[HSE06, corrected for spin-orbit coupling] antifluorite Li2Te (Fm-3m, No. 225): computed Eg^dir = 3.75 eV
[r²SCAN] Cu2ZnSiS4 (Pmn21): E_form = -0.68 eV atom⁻¹